Calculated properties

We ran r2SCAN+rVV10 on Hf₄CB [I4₁md] and found that its volume is 17.0 Å³/atom.
We ran HSE06 hybrid DFT on Cs₂SnIClBr₂ [Pm] and found that its volume is 48.9 Å³/atom.